First-principles data

compound	symmetry	functional	remark	ΔHf [eV per atom]
Ca6Al2O	C2/m	MACE-MPA-0 (machine-learned potential)	-	-0.76
Pd4Zn2CdSn	P4/mmm	r²SCAN+SOC	-	-0.48
In6P5N	C222	PBEsol	-	-0.12
KCdSbBrF5	P1	HSE06	-	-2.23
VGa3	I4/mmm	r²SCAN	-	-0.19
CsSrF3	R-3c	PBEsol	-	-3.43
MgAl4As4Se	No. 160	PET-OMat-S (machine-learned potential)	-	-0.61
NaPSe2	No. 160	r²SCAN-L	-	-0.38
SrZn2Bi2	No. 164	r²SCAN	-	-0.41
Li2HgTe2	I4/mmm	MACE-MPA-0 (machine-learned potential)	-	-0.57
TiNiGe	No. 62	LDA	-	-0.77
BaPt4Mg	No. 216	r²SCAN	-	-0.64
half-Heusler VCoGe	-	PBEsol	-	-0.45
MgZrPdAl	No. 216	MS2	-	-0.48
ZnGe2	No. 225	PET-OMat-S (machine-learned potential)	-	0.19
Hf2TiRu3Fe3Sn3	Imm2	SCAN+rVV10	doubtful: it includes the strain energy of another functional's geometry	-0.46
ordered LiSn0.5Ge0.5SeS	No. 42	r²SCAN+SOC	-	-0.82
SrAlSn	No. 187	LDA	-	-0.47
Ca4Nb2O9	No. 176	PBEsol	-	-3.04
TiNbN2	No. 25	r²SCAN+SOC	-	-1.43
Mg2TaN3	No. 36	PET-OMAD-S (machine-learned potential)	-	-1.15
Na2Fe2OSe2	I4/mmm	r²SCAN	-	-1.04
Ag2HfWO6	R-3	r²SCAN+D3(BJ)	-	-2.10
Ga2Al2Bi3Sb	No. 5	PBEsol	-	0.04